bare Cu(111), surface Cu atom (bonded to 9 Cu, and to C of the adsorbate; 0.1 Å above the adsorbate-free surface's top heavy atom; one of 3 alike) beside intact adsorbed CH2, coverage 1.14 per nm² / RPBE ΔSCF on r2SCAN+rVV10 geometries / EB(Cu 2p3/2) (EF = 0, calibrated to one experimental line) 932.73 eV / Cu 2p3/2 core-level shift with respect to the substrate line -0.08 eV